DFT results

WZrS$_{4}$ (P$\bar{6}$m2, hexagonal), lattice fixed to that of WMoS$_{4}$ by PBE+D3(BJ) (remark: doubtful) => average DOS within approximately ±0.2 eV of the Fermi level 0.185 states/eV per atom
Ir2Cu3Al3 (P-6m2) by PBE => average DOS within approximately ±0.2 eV of the Fermi level 0.420 states/eV per atom
gallium antimonide, isolated sheet by PBE (remark: doubtful) => average DOS within approximately ±0.2 eV of the Fermi level 0.210 states/eV per atom
In2NP (P4/mmm) by RPBE => average DOS within approximately ±0.2 eV of the Fermi level 0.399 states/eV per atom, average Fermi velocity 4.912 10⁵ m/s
ZrTiSi$_{4}$ (Amm2, orthorhombic), +2.4% equibiaxial strain in (001) by PBEsol => average DOS within approximately ±0.2 eV of the Fermi level 0.269 states/eV per atom, strain energy per atom 16.76 meV per atom, ⟨σ$_{∥}$⟩ (tension positive) 7.057 GPa
HfAuGa (P$\bar{6}$m2, hexagonal), +4.5% equibiaxial strain in (0001) by PBE => average DOS within approximately ±0.2 eV of the Fermi level 0.470 states/eV per atom, strain energy per atom 57.09 meV per atom, ⟨σ$_{∥}$⟩ (tension positive) 10.35 GPa
D022 tantalum trialuminide, 8 GPa by vdW-DF-C09 => average DOS within approximately ±0.2 eV of the Fermi level 0.138 states/eV per atom
TiNbN$_{2}$ (I4$_{1}$/amd, tetragonal) by r2SCAN => average DOS within approximately ±0.2 eV of the Fermi level 0.451 states/eV per atom, energy relative to the C2/m phase 2.28 meV per atom
AuCuNiSn (F-43m) by AM05 => average DOS within approximately ±0.2 eV of the Fermi level 0.460 states/eV per atom, average Fermi velocity 7.164 10⁵ m/s
BeHg$_{2}$Zn (P2$_{1}$, monoclinic), -1.5% strain applied along the [001] axis by PBEsol => average DOS within approximately ±0.2 eV of the Fermi level 0.283 states/eV per atom, strain energy per atom 0.424 meV per atom, stress along the uniaxial loading direction (positive for tension) -0.411 GPa
triniobium aluminide (Pm$\bar{3}$n, cubic), lattice fixed to that of Nb$_{3}$Pb by r2SCAN (remark: doubtful: the average over energy may be far from the value at the Fermi level itself, and can even change the other way) => average DOS within approximately ±0.2 eV of the Fermi level 1.660 states/eV per atom
Pb$_{2}$SiC (Cm, monoclinic) by WC => average DOS within approximately ±0.2 eV of the Fermi level 0.376 states/eV per atom